DFT results

DD-PBE0 run on Zn2HgCd5Te8 (P3m1, no. 156) finished: calculated smallest direct gap = 1.025 eV
TASK run on TlNaSSe (I212121, no. 24) finished: calculated smallest direct gap = 1.936 eV
r2SCAN+D3(BJ)-ATM run on BaSnSb2O8 (P-3m1) finished: calculated smallest direct gap = 2.200 eV
WC run on GaIn3SeS3 (Pm, no. 6), -3% biaxial strain in the (001) plane finished: calculated smallest direct gap = 1.688 eV
HSE06+D3(BJ) run on ZnBiI (Cmcm), +1.6% uniaxial strain along [001] finished: calculated smallest direct gap = 0.421 eV
HSE run on ordered Ge0.5Si2.5N4 (F-43m, no. 216), +1.6% uniaxial strain along [111] finished: calculated smallest direct gap = 4.755 eV, energy relative to the unstrained cell = 4.951 meV/atom, uniaxial stress, positive in tension = 11.67 GPa
LDA run on AgY2NaSe4 (P2/m, no. 10) finished: calculated smallest direct gap = 1.854 eV
DSH run on BiCdLiF6 (P3, no. 143) finished: calculated smallest direct gap = 8.681 eV
PBE0 run on ZnMg2O3 (Cmcm, no. 63) finished: calculated smallest direct gap = 5.194 eV
BEEF-vdW run on Ag2MgSiSe4 (I-42m, no. 121) finished: calculated smallest direct gap = 0.812 eV
optB88-vdW run on TiRb2Br4Cl2 (I4/mmm, no. 139) finished: calculated smallest direct gap = 1.345 eV
HSE run on MgBeZn2Te4 (R3m), -1.6% biaxial strain in the (10-10) plane finished: calculated smallest direct gap = 2.614 eV, energy relative to the unstrained cell = 4.158 meV/atom, mean in-plane stress, positive in tension = -1.484 GPa